crystal & system & functional & remark & zinc-67 quadrupolar coupling C_Q [MHz] & EFG tensor asymmetry \\
\hline
a-InGaZnO4 at a low density of 5.53 g/cm³ & Zn atom (with a share of the trapped electrons; neighbours O at 1.94, 2.11 and 2.11 Å; nearest metal In at 2.57 Å; 3.01 Å from the defect) at interstitial H (charge -1; as a hydroxyl; nearest metals Ga at 2.4 Å, Zn at 2.5 Å, Ga at 2.7 Å, In at 2.9 Å and Zn at 3.0 Å) & LAK on r²SCAN geometries & such values missed their lab check; a learned potential made the glass; metals trap two of the electrons, and in HSE06 such forms are almost never as stable as charge +1; includes a lasting rearrangement of the glass; the sign means little, as η is near 1 & -31.8 & 0.90 \\